[rev-vdW-DF2] the reaction MoOCl3* → MoOCl2* + Cl* on Mo(110) precovered with 14.3 Al per nm², 1.12 nm² cell (remark: this method missed its lab check on clean surfaces' barriers): apparent activation energy relative to the gas-phase reactant = -3.33 eV, ETS(covered) − ETS(clean), both relative to the gas phase = 1.83 eV
[HSE06 hybrid DFT] missing O atom near the interface of amorphous ZrO₂ with amorphous SiO₂, 5.7 Å deep in the a-ZrO₂ layer measured from interface 2, bonded to 3 Zr (remark: one site in one model): net spin moment, q = -2 = 2 μ_B, shortest Zr···Zr separation across the vacancy, charge state -2 = 3.05 angstrom, peak single-atom spin from Hirshfeld population analysis, on Zr, in the -2 charge state = 0.57 μ_B
[r2SCAN meta-GGA] GaN in the zinc blende structure with magnesium occupying 18.8% of the cation sites and compensating vacancies at 6.25% of the nitrogen sites, zero external stress, random alloy modelled by one Ga₃₉Mg₉N₄₅ SQS (remark: not checked against measurements): E − Ewz = 40.4 meV per formula unit
[rev-vdW-DF2] Si₃H₈ adsorbate on a tetragonal MoSi₂(112) slab with Si termination and a pre-existing I adlayer of 5.6 atoms nm⁻², supercell area of 1.24 nm² (remark: the surface itself rearranges; the search may have missed a lower arrangement of the layer): net adsorbate charge (Bader partitioning of the electron density) = -0.04 e, work-function difference between the surface with and without the adsorbate = 0.05 eV, upper end of the adsorbate's harmonic vibrational spectrum = 2169 cm^-1
[r2SCAN on HSE06 geometries] monoclinic HfO₂, strontium–fluorine complex (Sr_Hf–F_O), charge 0, spin 1/2, on the O site with 3 Hf at a mean 2.08 Å, about C1 symmetry, nucleus: Hf with 7 O at 1.97 to 2.32 Å, 2.1 Å from the atom with the most spin (remark: this charge is never the stable one; the isotropic part lacks core polarization): isotropic component of the ¹⁷⁷Hf hyperfine tensor = -20.0 MHz, ¹⁷⁷Hf anisotropic hyperfine parameter b (A∥ = a + 2b) = -1.09 MHz
[LAK on r2SCAN geometries] amorphous In-Ga oxide (In:Ga = 1:5), O atom (bonded to 1 In and 2 Ga; 2.80 Å from the defect) at interstitial H (charge -1; as H on metal; nearest metals Ga at 1.6 Å, In at 2.3 Å, Ga at 3.0 Å, In at 3.1 Å and Ga at 3.2 Å) (remark: such values missed their lab check; a learned potential made the glass; usually not the lowest form at this charge): C_Q (e²qQ/h) of ¹⁷O = 5.50 MHz
[r2SCAN+rVV10] interfacial Ge dangling bond (Si₂Ge back-bonds) at SiO₂ on unstrained Si₀.₇₅Ge₀.₂₅(001), 0.9 Å into the Si0.75Ge0.25 from interface 1, total charge 0, reaction: Ge• + HF → Ge-F + H (remark: one path at one site in one model; the released atom ends up bonded, not free; the products have a lower arrangement; not checked against measurements): reverse energy barrier = 0.85 eV, reaction energy, ΔE = 0.40 eV
[r2SCAN with HSE06 band edges] C-type Sc₂O₃, nickel dopant on a scandium site (Ni_Sc), Wyckoff 8a site, 6-fold coordinated by O, mean neighbour distance 2.12 Å (remark: less sure for a partly filled d or f shell; the host's gap may be too narrow; this method missed its lab check): transition level ε(+/0) measured from the VBM = 1.72 eV, donor ionization energy (+/0) = 3.98 eV, acceptor ionization energy (0/-) = 1.96 eV, transition level ε(0/-) measured down from the CBM = 3.73 eV, transition level ε(-/3-) measured from the VBM = 5.28 eV, transition level ε(-/3-) measured down from the CBM = 0.41 eV
[r2SCAN meta-GGA] non-crystalline In–Ga–Zn oxide with [In]:[Ga]:[Zn] = 3:2:1, In atom (bonded to 5 O; 3.17 Å from the defect) at an O vacancy holding two H (charge 0; as two H on metals; the missing O was bonded to 1 In, 1 Ga and 1 Zn; nearest metals Ga at 1.8 Å, Zn at 1.9 Å, In at 2.2 Å, Ga at 3.2 Å and Ga at 3.5 Å) (remark: not checked against measurements; a learned potential made the glass; with the core hole its sign may differ): In 1s binding energy shift in the initial-state approximation, relative to the In mean in the pristine film = 0.35 eV, initial-state chemical shift of the In 1s XPS binding energy from the same atom's defect-free value = 0.11 eV
[B3LYP-D4/C-PCM] the aqueous cleavage of the Si-H bond of SiH2(SiH3)-H (a cluster model of silicon) by water (helped by H3PO4), 3 further explicit waters, etchant at 1 mol/L, direct path with no adduct (remark: this method missed its lab check): ΔG at 25 °C from the lower to the upper of the two points defining the ωB97M-V barrier = 138.2 kJ/mol
[optB88-vdW//rev-vdW-DF2] CF₃C(O)CC(CF₃)O on η2-CuAl(001), Al/Cu termination, axes chosen so that b < c < a (remark: the same calculation in rev-vdW-DF2 missed its lab check): formation energy referenced to gas-phase H₂O, CH₄, HF and H₂ = 7.05 eV
[r2SCAN on HSE06 geometries] wurtzite AlN (space group P6₃mc, #186), cobalt dopant on an aluminum site (Co_Al), charge +1, spin 5/2, about C3v symmetry, nucleus: Al with 4 N at 1.89 Å, 4.99 Å from the atom with the most spin: ²⁷Al quadrupolar coupling constant = 0.86 MHz, Voronoi spin population of the atom = 0.000 electrons
[harmonic transition-state theory on r2SCAN+rVV10//rev-vdW-DF2] SiH₃CH₃* scission to SiH₂CH₃* + H* over Ni-terminated δ-phase Ni₂Si (100) (lattice axes b < a < c) carrying 2.9 preadsorbed PF₃ per nm², supercell area of 1.05 nm² (remark: the same calculation in rev-vdW-DF2 missed its lab check on clean surfaces' barriers; the layer rearranges into a higher form than its reference, and a lower one may exist): lg(k_rev/s⁻¹) at 300 °C, site-normalised, unit coverages = 6.0, decadic logarithm of the reactive sticking coefficient at 300 °C in the absence of blocking by the layer = 0.0
[r2SCAN+rVV10] clean SnO₂(110) (rutile), band of the Sn-Cl stretch of Cl bonded to Sn (one mode per cell) at the reacting site after the step MoO2Cl2 → MoO2Cl* + Cl*, 1.3 nm² surface cell (remark: the product may have lower forms): mean bond length ⟨r⟩ of the stretching bonds = 2.354 angstrom, axial component of the bond's Cartesian interatomic force constant = 10.4 eV/Å²
[HSE06 ΔSCF on r2SCAN+rVV10 geometries] ZrO₂(1̄11) (monoclinic, hydroxylated, bridging OH at 4.5 nm⁻²), N atom (bonded to H and 2 C; donating an H bond to O) of intact adsorbed pyrrole, coverage = 0.75/nm2 (remark: not checked against measurements): core-level N 1s binding-energy shift (relative to N bonded to H and 2 C in gaseous pyrrole) = -1.35 eV
[LAK on r2SCAN geometries] non-crystalline Ga-Zn oxide of metal composition Ga:Zn = 1:2, O atom (bonded to 1 Ga and 3 Zn; 2.97 Å from the defect) at an O vacancy (charge +2; the missing O was bonded to 1 Ga and 2 Zn; nearest metals Zn at 1.8 Å, Ga at 1.9 Å, Zn at 2.2 Å, Ga at 3.1 Å and Zn at 3.4 Å) (remark: such values missed their lab check; a learned potential made the glass; includes a lasting rearrangement of the glass): C_Q (e²qQ/h) of ¹⁷O = 2.61 MHz